Calculated properties

IrRh₈ in #139, (001) surface plane, t_film = 7.6 Å by PET-OMAD-S (machine-learned potential) => surface energy γ 2.69 J/m^2
Zr₆BiSb in #200, substitutional cadmium on the bismuth site (CdBi), on 1 of 4 sublattice sites by HISS => N(E) within ~0.4 eV of EF 0.971 states/eV per atom
Hf₄TaSSe₉ in #1, neutral selenium vacancy (VSe) (site 9 of 9), 30-atom supercell by r2SCAN+D3(BJ) => N(E) within ~0.4 eV of EF 0.217 states/eV per atom
NiCu5 in C2/m, (100) surface, 11.3 Å film by r2SCAN => nearest-neighbor distance averaged over all atoms 2.463 Å, slab thickness between the outermost nuclei 9.927 Å, minimum interatomic distance 2.428 Å
MgSc₃Fe₂ in #123, (101) surface plane, t_film = 11.9 Å by HSE12s => theoretical band gap 0.00 eV
Ca₂IrNi₄Sb₃ in #21, substitutional silver on the nickel site (AgNi) (site 3 of 3), on 1 of 12 sublattice sites by r2SCAN+rVV10 => substitutional energy 0.83 eV
chalcopyrite copper indium ditelluride by SOGGA11 => theoretical widest band gap in the vicinity of the Fermi level 0.382 eV, theoretical highest occupied to lowest unoccupied eigenvalue gap 0.382 eV; vs measured: band gap 0.95 eV (chalcopyrite, 298 K)
MgPtAl₅ in #123, neutral antisite aluminum on the magnesium sublattice (AlMg), 28-atom supercell, elemental reference states by PBEsol => ΔEf 0.29 eV
V2O3 in C2/m, (001) surface, 12.9 Å film by HISS => max. atomic spin moment ms 1.633 Bohr magnetons
Ru3PtGa4 in R-3m by r2SCAN+D3(BJ) => theoretical band gap 0.00 eV
InGa₄Al₂P₇ in #160, neutral phosphorus vacancy (VP) (site 1 of 7), 42-atom supercell by r2SCAN (remark: doubtful) => net μ_spin per cell 1 Bohr magnetons
MgLaPtGe2 in I-4m2, neutral Ge vacancy, 25-atom cell by AM05 => N(E) within ~0.4 eV of EF 0.399 states/eV per atom
YRuSb₂ in #129, (100) surface plane, t_film = 13.0 Å by HSE12s => theoretical band gap 0.00 eV
CoNi₅Cu₄ in #123, substitutional zinc on the copper site (ZnCu) (site 2 of 2), Zn doping level: 12.5% by PBEsol => a-axis length 2.484 Å, lattice parameter c 17.45 Å, average distance from the impurity site to the 12 nearest atoms 2.492 Å, change in cell volume per atom 0.608 %
Nb5Te4 in I4/m, Lu substituting for Nb (7-fold site), 1 in 15 by SevenNet-0 (machine-learned potential) => substitutional energy -0.95 eV
Ta₃Nb₂C₂N₃ in #156, substitutional zirconium on the tantalum site (ZrTa) (site 1 of 3), on 1 of 12 sublattice sites by PBEsol => N(E) within ~0.4 eV of EF 0.454 states/eV per atom